Compound; Symmetry; Case; Functional; Remark; Result
F on O's site in amorphous In-Ga-Zn oxide (In:Ga:Zn = 10:1:1); -; at an O site originally bonded to Zn at 2.03 Å, In at 2.13 Å, In at 2.16 Å, In at 2.37 Å; r2SCAN; "a learned potential made the glass; not checked against measurements; one site in one model; includes a lasting rearrangement of the glass"; Fermi level, counted upwards from the conduction band minimum, at which the ion takes two electrons and parts into a neutral O vacancy and a distant ion (charge +1) 0.80 eV
perovskite BaZrO3 with 1 Zn for Ba in 8 formula units; -; stress-free, space group P1; PBEsol; not checked against measurements; "lowest zone-center optical phonon (40-atom cell, no LO-TO splitting) 62 cm-1; highest zone-center optical phonon (40-atom cell, no LO-TO splitting) 784 cm-1"
amorphous oxide of In and Zn in the atomic ratio 5:1; -; "Zn atom (bonded to 4 O; to 5 O without the defect; 3.75 Å from the defect) at interstitial H (charge -1; as a hydroxyl; nearest metals Zn at 2.2 Å, In at 2.4 Å, In at 2.5 Å, In at 2.7 Å and In at 3.1 Å)"; LAK on r2SCAN geometries; "such values missed their lab check; a learned potential made the glass; the structure isn't a minimum in HSE06; it may ionize in a larger cell; metals trap two of the electrons, and in HSE06 such forms are almost never as stable as charge +1; includes a lasting rearrangement of the glass"; quadrupole coupling C_Q of ⁶⁷Zn 19.2 MHz
monoclinic (P21/c) HfO2 with La on 12.5% of the cation sites, Si on 6.25% of the cation sites and compensating vacancies on 3.12% of the O sites; -; stress-free, one quasi-random Hf26La4Si2O62 cell; r2SCAN; "not checked against measurements; a more distorted form of the stress-free monoclinic phase is lower"; energy relative to the polar Pca21 phase 8.1 meV per formula unit
α-gallium nitride; -; (Mg_Ga–Fᵢ) defect complex, charge -1, spin 1/2, about Cs symmetry, nucleus: N with 4 Ga at 1.94 to 1.96 Å, 2.77 Å from the atom with the most spin; r2SCAN on HSE06 geometries; in a test radical the isotropic part was over 25% off the all-electron value; "isotropic ¹⁴N hyperfine coupling a 15.1 MHz; axial ¹⁴N hyperfine coupling b (A∥ = a + 2b) 4.39 MHz"
gaseous Ti(SiMe3)(OMe)3⁺; -; doublet, rearranged, cation of: trimethoxo(trimethylsilyl)titanium; ωB97X-D3(BJ); -; zero-point energy 6.532 eV
Mo₃Al; Pm-3n; Re diffusing by the vacancy mechanism, on Mo's site, paired with a vacancy of Mo; PBEsol on r2SCAN geometries; not checked against measurements; solute-vacancy binding energy (positive if they attract) 0.15 eV
polar Pca2₁ phase of HfO₂ with 6.25 cat.% Lu and compensating vacancies on 1.56% of O sites; -; (111) film at 0% biaxial strain, one quasi-random Hf30Lu2O63 cell, uniform polarization reversal through the tetragonal structure; PBEsol; "the same calculation in r2SCAN+rVV10 missed its lab check; real films switch at far lower fields"; "intrinsic coercive field from the path's steepest slope (forward) 14.8 MV/cm; intrinsic coercive field from the path's steepest slope (backward) 14.3 MV/cm"
β-Si₃N₄(0001) surface terminated with 6.0 NH₂ and 6.0 NH per nm²; -; "band of the twist of NH2 bonded to two Si (one mode per cell) at the reacting site after the step N-MoCl4* + NH3 → N-MoCl3(NH2)* + HCl (earlier: MoCl5 binds at N-H and loses Cl as HCl; one surface proton had also moved), 1.5 nm² cell"; rev-vdW-DF2; "not checked against measurements; the product may have lower forms"; infrared intensity (per cell, field normal to the surface) 0.8 km/mol
Br-adsorbed Ag(111) (θ = 10.4 Br/nm², initially adsorbate-free surface); -; 0.86 nm² cell; r2SCAN+rVV10; a rebuilt layer, which a real surface needn't reach; "mean Bader charge (added Br bonded to 4 Ag, with at least one of those over 0.6 Å above it) -0.42 e; mean Br-Ag bond length (added Br bonded to 4 Ag, with at least one of those over 0.6 Å above it) 2.791 Å"
Pt substituted for a single top-layer Ti atom at the Si/Ti-terminated (131) face of C54-structured TiSi₂; -; axes a < b < c; r2SCAN+rVV10 on rescaled rev-vdW-DF2 geometries; the same calculation in rev-vdW-DF2 missed its lab check on pure metals; "substitution energy (Pt taken from solid Pt, Ti returned to solid Ti) -0.77 eV; segregation energy (from the like site 4.6 Å deep, negative if this site is favored) -1.73 eV"
amorphous Ga-Zn oxide (Ga:Zn = 5:1); -; "O atom (bonded to 3 Ga; 3.19 Å from the defect) at interstitial H (charge +1; as a hydroxyl; nearest metals Ga at 2.3 Å, Ga at 2.4 Å, Ga at 2.6 Å, Zn at 2.6 Å and Ga at 3.1 Å)"; LAK on r2SCAN geometries; "such values missed their lab check; a learned potential made the glass"; quadrupole coupling C_Q of ¹⁷O 6.26 MHz